Simulation summary

| Crystal | Case | Functional | Remark | Result |
|---|---|---|---|---|
| low-density amorphous InGaZnO4 (5.24 g/cm³) | In atom (neighbours O at 2.03, 2.03, 2.13, 2.14 and 2.63 Å; nearest metal In at 3.36 Å; 5.6 Å from the defect) at an O vacancy holding one H (charge 0; as H on metal; the missing O was bonded to 2 Ga and 1 Zn; nearest metals Ga at 1.8 Å, Ga at 1.8 Å, In at 3.0 Å, Zn at 3.1 Å and Zn at 4.0 Å) | DFT (r2SCAN) | a learned potential made the glass; this form is never the stable one in HSE06 | s-orbital spin population in the atom's PAW sphere 0.001 electrons; atomic p spin population (PAW sphere) 0.000 electrons; net spin of d character in the atom's projector augmented-wave sphere 0.001 electrons |
| a-GaZnO (Ga:Zn = 5:1) | H atom (no metal; nearest O at 2.08 and 2.44 Å) with the most spin in its sphere at interstitial H (charge 0; as unbonded H; nearest metals Zn at 2.4 Å, Ga at 2.6 Å, Ga at 2.7 Å, Ga at 2.7 Å and Ga at 2.8 Å) | LAK on r2SCAN geometries | a learned potential made the glass; this form is never the stable one in HSE06 | s-orbital spin population in the atom's PAW sphere 0.331 electrons |